Simulation summary

Calculations on K4FeTe3 (Cmc21, #36) with r2SCAN yield a formation energy of -0.9 eV per atom.
Calculations on AlSn2Se5F (C2/m, #12) with r2SCAN+rVV10 yield a formation energy of -1.0 eV per atom.
With r2SCAN+rVV10, we obtain for AgSbTe3 (C2/m) a formation energy of 0.0 eV per atom.
Calculations on HfTiSbSe6 (P2/m, #10) with r2SCAN+rVV10 yield a formation energy of -1.0 eV per atom.
Calculations on LaBeSi2 (P-3m1, #164) with r2SCAN yield a formation energy of -0.4 eV per atom.
With r2SCAN+rVV10, we obtain for Zn2Nb2Se5 (P-3m1, #164) (spin polarisation off) a formation energy of -0.7 eV per atom.
Calculations on CsFeO2 (P212121, #19) with HSE06 yield a formation energy of -1.7 eV per atom.
Calculations on Mn3TiTe4 (P-43m, #215) with r2SCAN yield a formation energy of -0.5 eV per atom.